According to LDA, a neutral Ni vacancy (VNi) in tetragonal ScNi2Si2 (space group I4/mmm) (25-atom supercell, referenced to the pure elements) (remark: doubtful: it includes the strain energy of another functional's geometry) has a defect formation energy of 1.83 eV.
At the revPBE level, neutral Li on the Al site (LiAl) (site 1 of 2) in monoclinic Li2AgAl3O6 (space group C2/m) (36-atom supercell, referenced to the pure elements) (remark: doubtful: it includes the strain energy of another functional's geometry) shows a defect formation energy of 4.54 eV.